| compound | space group | case | functional | remark | result | measured |
|---|---|---|---|---|---|---|
| a shorted capacitor of polar (Pca21) Hf0.5Zr0.5O2 (111) between Pt(111) electrodes | - | 6 cation planes thick, ordered alloy, fcc Pt strained to fit the film, abrupt single-domain model, polarization counted from cubic fluorite, polarized from bottom to top, with one O vacancy just above cation plane 1 from the bottom (by its place in the cubic fluorite), on a site that is fourfold in the bulk, one per 45 Å², neutral cell | r²SCAN+rVV10 | not checked against measurements; an electrode reconstructed | vacancy formation energy (relative to O2 at 0 K, uncorrected) 3.72 eV; number of electrons that the defect gives the bottom electrode's own atoms (Bader) 0.91; number of electrons that the defect gives the top electrode's own atoms (Bader) -0.01 | - |
| diamond cubic Si | - | W at an interstitial site (Wᵢ), total magnetic moment 1 μB for q = +1 and 0 μB for q = 0 | DFT-HSE06 | - | transition level above valence band (+1/0) 0.36 eV; transition level below conduction band (+1/0) 0.78 eV | Si (Fd-3m): defect level above the valence band = 0.4 eV (for W, donor, interstitial W, DLTS) |
| pristine (0001) facet of α-phase Al₂O₃ | - | surface O atom (bonded to 3 Al, and to Ta of the adsorbate; level with the adsorbate-free surface's top heavy atom; one of 3 alike) beside intact adsorbed TaCl5, adsorbate coverage of 0.73 per nm² | PBEsol ΔSCF on r²SCAN+rVV10 geometries | its lab check passed, but had no case like this | core-level O 1s binding energy (from the vacuum level of the adsorbate-free surface, calibrated to one measured line) 536.44 eV; core-level O 1s binding-energy shift (relative to the substrate's own line) 0.98 eV | - |
| gaseous cyclopentanone⁺ | - | doublet, cation of: cyclopentanone | ωB97X-D3(BJ) | - | lowest Hirshfeld spin population on one CH2 group 0.03; highest Hirshfeld spin population on one CH2 group 0.14 | - |
| pristine Mo(110) | - | ordered monolayer of the phosphonic acid C12H11O3P (R-PO(OH)2 → RPO3H* + ½ H2, R = biphenyl-4-yl), packing density 4.09 molecules/nm², 2 per supercell | BEEF-vdW on rev-vdW-DF2 geometries | this kind of calculation missed its lab check; such changes were mostly too negative | change in work function on coating -2.28 eV | - |
| AlRu | Pm3̄m, no. 221 | freestanding 1.04 nm (100) film, 7 atomic layers thick, Al-terminated top and bottom, top side covered with 5.6 ordered Cl adatoms per nm², current in the [011] direction at 300 K | RPBE on rescaled r²SCAN geometries | not checked against measurements | ballistic conductance per width (Fermi level shifted by -0.2 eV) 12.6 G₀/nm; ballistic conductance per width (Fermi level shifted by -0.1 eV) 11.8 G₀/nm; ballistic conductance per width (Fermi level shifted by +0.1 eV) 8.45 G₀/nm; ballistic conductance per width (Fermi level shifted by +0.2 eV) 7.76 G₀/nm | - |
| rutile TiO2 with 1 Ca for Ti and 2 Ta for Ti in 16 formula units | - | lowest arrangement found, stress-free, space group P1 | r²SCAN+rVV10 | not checked against measurements; the rutile cell can't hold a distortion that may lower it | mean bond length of Ca 2.208 Å; shortest bond of Ca 2.188 Å; effective coordination number of Ca 6; largest displacement of Ca from its ideal site 0.02 Å; mean bond length of Ti 1.954 Å; shortest bond of Ti 1.835 Å | - |
| a (100) superlattice of rutile TiO2 and SnO2 | - | 3 and 3 cation planes in turn, stress-free, space group P2, the ideal rutile cell's axes | DFT (LDA) | the same calculation in r2SCAN+rVV10 missed its lab check; the cell is polar, so this may be a frozen ferroelectric's response; undoped rutile TiO2 comes out much too soft | soft-mode frequency along a 239 cm-1; soft-mode frequency along b 208 cm-1; soft-mode frequency along c 89 cm-1; soft-mode share of the ionic permittivity along a 0.56; soft-mode share of the ionic permittivity along b 0.75; soft-mode share of the ionic permittivity along c 0.16 | - |
| gas-phase reaction MoOCl4 + Si(OH)(OSiH3)3 → MoO(OH)Cl3 + SiCl(OSiH3)3 | - | second reactant: a molecular model of a lone silanol; surface modeled: silica | transition-state theory with Eckart tunneling on PW6B95-D3(BJ)//ωB97X-D3(BJ) | not checked against measurements | log10 of the rate constant in cm³ molecule⁻¹ s⁻¹ (100 °C, high-pressure limit) -24.7; log10 of the rate constant in cm³ molecule⁻¹ s⁻¹ (200 °C, high-pressure limit) -23.2; log10 of the rate constant in cm³ molecule⁻¹ s⁻¹ (300 °C, high-pressure limit) -22.1; log10 of the rate constant in cm³ molecule⁻¹ s⁻¹ (400 °C, high-pressure limit) -21.3 | - |
| InAs:C (F-43m, N_C = 5.6×10²⁰ cm⁻³, 3.12% of As sites) | - | periodic doping, neutral charge state, lattice vectors held at pristine r2SCAN+rVV10 values, SOC off | TASK on r²SCAN geometries | not checked against measurements | dopant scattering potential for holes (rms matrix element times cell volume, between states 0.52 Å⁻¹ apart and 0.24 eV from the band edge) 44 eV Å³ | - |
| a-InGaO (In:Ga = 1:5) | - | O atom (bonded to 3 Ga; 3.10 Å from the defect) at interstitial H (charge +1; as a hydroxyl; nearest metals Ga at 2.4 Å, Ga at 2.5 Å, In at 2.7 Å, Ga at 2.8 Å and Ga at 3.0 Å) | DFT-r2SCAN | not checked against measurements; a learned potential made the glass; without the cell's charged background, about 0.2 eV higher per unit of positive charge; with the core hole its sign may differ | initial-state O 1s binding-energy shift (relative to its element's mean in the defect-free film) 0.23 eV; initial-state O 1s binding-energy shift (relative to the same atom without the defect) 0.06 eV | - |
| second transition state in the aqueous cleavage of the Si-O bond of Si(SiH3)3-OH (a cluster model of silicon) by F⁻ | - | 3 further explicit waters, etchant at 1 mol/L, associative path; at this point: Si-O breaks and 2 H transfers | B3LYP-D4/C-PCM | - | Si-O distance (bond to the leaving group) 2.510 Å; magnitude of the imaginary frequency 901 cm-1 | - |
| clean Si0.25Ge0.75(001)-2×1 | - | band of the Si-Si stretch of SiH3 bonded to Si (mixed with the motion of the slab's own bonds; one mode per cell) at the reacting site after the step SiH4(g) → SiH3* + H* (at the two atoms of one dimer (bare Si and bare Si)), in-plane cell area of 2.5 nm² | r²SCAN+rVV10 | not checked against measurements; this method's intensities are noisy on Si and Ge, and weak ones by twofold or more; the product may have lower forms | infrared intensity (per cell, field normal to the surface) 0.3 km/mol | - |
| Au_3/WC(0001)-W (clean surface, W-terminated) | - | lowest-energy structure found, unreacted with the surface | r²SCAN+rVV10 | this method missed its lab check | binding energy per atom against isolated adatoms (positive if bound) -0.02 eV; energy to detach one atom as an isolated adatom 0.02 eV; energy per atom relative to the bulk metal -0.32 eV; binding energy per atom against free atoms (positive if bound) 4.14 eV | - |
| amorphous InGaZnO4 | - | Zn atom (with a share of the trapped electrons; neighbours O at 2.02, 2.04 and 2.13 Å; nearest metal In at 2.61 Å; 1.7 Å from the defect) at an O vacancy holding one H (charge -1; as H on metal; the missing O was bonded to 3 In and 1 Zn; nearest metals Zn at 1.7 Å, In at 2.0 Å, In at 2.3 Å, In at 2.3 Å and Zn at 3.0 Å) | DFT-r2SCAN | a learned potential made the glass; it may ionize in a larger cell; metals trap two of the electrons, and in HSE06 such forms are almost never as stable as charge +1 | gain of s electrons in the atom's sphere (relative to the same atom without the defect) 0.08 | - |
| the reaction Ru(Me-amd)2* + H* → Ru(Me-amd)* + HMe-amd* on Ru/Si-terminated CsCl-type RuSi(110) | - | HMe-amd: N,N'-dimethylacetamidine, Me-amd: N,N'-dimethylacetamidinate | harmonic transition-state theory on rev-vdW-DF2 | this method missed its lab check on barriers; the barrier may be far too high, as the path may not begin at the reactant's lowest pose; DFT didn't follow the whole path | log10 of the forward rate constant in s⁻¹ (200 °C, per site at unit coverages) -9.5; log10 of the forward rate constant in s⁻¹ (300 °C, per site at unit coverages) -5.7; log10 of the forward rate constant in s⁻¹ (400 °C, per site at unit coverages) -3.0; log10 of the backward rate constant in s⁻¹ (300 °C, per site at unit coverages) 1.6 | - |
| methyl-terminated amorphous SiO₂ with residual OH (2.8 Si-CH₃ and 1.4 OH per nm²), a model of SiOCH | - | reaction O-H* + Ru(tmm)(CO)3 → O-Ru(CO)3(tmm·H)* (Ru(tmm)(CO)3 = tricarbonyl(trimethylenemethane)ruthenium) at a full inhibitor layer of (dimethylamino)dimethyl(octyl)silane (bound by SiMe2(nOct)(NMe2) + H* → SiC10H23* + C2H7N; 0.7 per nm²), 1.45 nm² periodic slab, gas held at 10 Pa | transition-state theory on HSE06-D3(BJ)//r²SCAN+rVV10 | not checked against measurements; one patch of a glass that a learned potential made; the slab may have a lower form; with estimated vibrations | log10 of the rate constant of the reaction from the adsorbed state in s⁻¹ (250 °C) -14.0 | - |
| perovskite BaTiO₃ with 1 Ga and 1 Nb both substituting for Ti per 8 formula units | - | lowest-energy configuration found, relaxed at zero stress, space group Cm, pseudocubic axes a ≤ b ≤ c, single domain, clamped, 0 K | DFT (LDA) | the same calculation in r2SCAN+rVV10 missed its lab check; seems to include a switch that may be irreversible; the cell is polar, so this may be a frozen ferroelectric's response | permittivity between fields of ±1 MV/cm (along b) 171; polarization induced by 1 MV/cm (along b, in the stiffer sense) 6.26 μC/cm²; energy density stored at 1 MV/cm (along b, in the stiffer sense) 2.84 J/cm³; polarization induced by 1 MV/cm (along b, in the softer sense) 23.91 μC/cm²; energy density stored at 1 MV/cm (along b, in the softer sense) 2.99 J/cm³ | - |
| [Fe(C₃H₅O₃)(H₂O)₄]2+ (solvent: water) | - | octahedral, sextet, ligand bound by 1 alcohol O and 1 carboxyl O, protonated at carboxyl O; ligand, in any protonation state: L-lactate | ωB97M-V/SMD//B3LYP-D4 with no outer waters | - | Wiberg bond order from Fe to the ligand's alcohol O 0.70; Wiberg bond order from Fe to the ligand's carboxyl O 0.20; lowest Wiberg bond order from Fe to water 0.19; highest Wiberg bond order from Fe to water 0.22 | - |
| gas-phase ion-pair formation e⁻ + B(CH2Ph)Cl2 → BCl2⁻ + CH2Ph⁺ + e⁻ | - | - | B2GP-PLYP-D3(BJ)//ωB97X-D3(BJ) | not checked against measurements | thermochemical threshold energy at 0 K 9.82 eV | - |
| W-for-Ru substitution in amorphous Ru₅₀Ta₅₀ | - | site average | PBEsol on r²SCAN geometries | not checked against measurements; a learned potential made the glass; some hops don't start from their lowest state; only 2 sites gave a value; sites were chosen for an easy hop of the host's atom | binding energy to a neighbouring Ru vacancy (positive if they attract) -0.16 eV; barrier to hop into a neighbouring Ru vacancy 0.48 eV | - |
| SiGe (F-43m) with B on 3.7% of the Si sites (8.7×10²⁰ cm⁻³) | - | ordered alloy, periodic array of neutral dopants, at the undoped r2SCAN lattice | DFT-r2SCAN | not checked against measurements | mean linear lattice strain if the cell were freed -0.479 %; linear lattice strain per dopant density -5.52 Å³; theoretical change in the band gap from the dopants' lattice strain alone -0.022 eV | - |
| polar orthorhombic (Pca21) Hf0.5Zr0.5O2 with Ca on 3.12% of the cation sites, compensating vacancies on 1.56% of the O sites and uncompensated vacancies on 3.12% of the O sites | - | stress-free, one quasi-random Zr16Hf15CaO61 cell | DFT (LDA) | not checked against measurements | lattice constant a 5.174 Å; lattice constant b 5.000 Å; lattice constant c 5.028 Å | - |
| clean (1̄11) facet of m-HfO₂ | - | reaction Hf* + 2 GaCl3(g) → [2 Ga in Hf's place, with 2 Cl adsorbed]* + HfCl4(g) at a top Hf atom (originally bonded to 6 O), surface area of 1.31 nm² per cell | HSE06-D3(BJ)//r²SCAN+rVV10 | not checked against measurements | reaction energy of the conversion -0.90 eV | - |